Calculated properties

Task: estimate the rev-vdW-DF2 result for 4H-silver.
Answer: average DOS within approximately ±0.2 eV of the Fermi level 0.276 states/eV per atom, mean carrier speed at the Fermi energy 13.75 10⁵ m/s and energy relative to bcc -26.55 meV/atom

Q: What does DFT-PBE give for Co6TaGeSi (P-6) (treated as non-magnetic)?
A: The average DOS within approximately ±0.2 eV of the Fermi level is 1.243 states/eV per atom.